First-principles data

trigonal C1 N5 Nb5 Zr1 (space group P3m1) / PET-OMat-S (machine-learned potential) / GH: 155.0 GPa / E_Hill: 396.2 GPa / elastic stiffness coefficient c11: 512.8 GPa / elastic stiffness coefficient c12: 198.1 GPa / elastic stiffness coefficient c13: 172.3 GPa / elastic stiffness coefficient c33: 563.3 GPa
rhombohedral Li2 Nb1 O6 Ta1 (space group R3), (0001) biaxial strain, ε = +0.8% / GGA-PBEsol / calculated direct gap Eg,dir: 3.579 eV
orthorhombic O7 Ta1 Y3 (space group C222₁), sheared by +1.12% between the [010] and [001] axes / PET-MAD-S 1.6 (machine-learned potential) / strain energy per atom: 0.510 meV/atom / tangential stress: 1.108 GPa
monoclinic La2 Lu1 O6 Y1 (space group Pm) / GGA-PBE / average distance from the Lu site to its 5 nearest neighbors: 2.260 Å